Calculated properties

Within PBE+D3(BJ), ordered ZrSe0.5Te1.5 (P3m1, no. 156) is found to have a density of states within about 0.4 eV of the Fermi energy of 0.469 states/eV per atom.
An aluminum-for-boron substitution in lanthanum hexaboride (Pm-3m, no. 221) (substituted fraction x = 1/24) was studied in WC, where its density of states within about 0.4 eV of the Fermi energy equals 0.136 states/eV per atom.